Simulation summary

Th3Y [Pm-3m], Sr on the Th site (Sr_Th), substitution level 1/24 by DFT (r2SCAN) => unit cell dimension a 5.082 angstrom, doped-site bond distance d_avg, averaged over the 12 nearest neighbours 3.677 angstrom, change in average atomic volume 1.200 %
B3AlP2As2 [Cm] by DFT (PBEsol) => unit cell dimension a 11.42 angstrom, b 3.401 angstrom, cell parameter along the c axis 6.087 angstrom, crystallographic density Dx 3.863 g/cm^3, average nearest-neighbor distance ⟨dNN⟩ 2.054 angstrom, average distance d_avg from Al to the 4 nearest atoms 2.324 angstrom
MnS [Cmc2_1], As on the S site (As_S), substitution level 1/16 by DFT (PBE) => unit cell dimension a 3.854 angstrom, b 6.675 angstrom, cell parameter along the c axis 6.445 angstrom, doped-site bond distance d_avg, averaged over the 4 nearest neighbours 2.475 angstrom, change in average atomic volume 0.186 %
SnCa3Se4 [Pmmm] by DFT (r2SCAN) => unit cell dimension a 4.216 angstrom, b 5.977 angstrom, cell parameter along the c axis 8.467 angstrom
GaN by DFT (PBEsol) => unit cell dimension a 3.181 angstrom, cell parameter along the c axis 5.184 angstrom, crystallographic density Dx 6.121 g/cm^3, average nearest-neighbor distance ⟨dNN⟩ 1.945 angstrom, average distance d_avg from N to the 4 nearest atoms 1.947 angstrom [experiment: a = 3.19, c = 5.189 Å, density = 6.15 g/cm³ (298 K)]
GaCa [Cmcm], Sn on the Ga site (Sn_Ga), 25% Sn substitution by DFT (PBEsol) => unit cell dimension a 4.449 angstrom, b 11.19 angstrom, cell parameter along the c axis 4.282 angstrom, doped-site bond distance d_avg, averaged over the 2 nearest neighbours 2.747 angstrom, change in average atomic volume 7.482 %
RbF, (001) thin film, slab thickness of about 11 Å by DFT-LDA => unit cell dimension a 3.866 angstrom, average nearest-neighbor distance ⟨dNN⟩ 2.697 angstrom, thickness excluding van der Waals radii 8.210 angstrom
Pt4GeSi3 [P21/m], Ag substituting for Pt (next to 2 Ge, 4 Pt and 4 Si), 12.5% Ag by DFT (r2SCAN) => unit cell dimension a 8.328 angstrom, b 3.632 angstrom, cell parameter along the c axis 8.322 angstrom, doped-site bond distance d_avg, averaged over the 10 nearest neighbours 2.763 angstrom, change in average atomic volume 1.641 %